Computed values

formula; system; functional; remark; E_th (thermochemical, 0 K) [eV]
gas-phase dissociative ionization e⁻ + Ru(CO)4(NCMe) → Ru(CO)4 + MeCN⁺ + 2 e⁻; NCMe: acetonitrile; ωB97M-V//ωB97X-D3(BJ); not checked against measurements; 12.69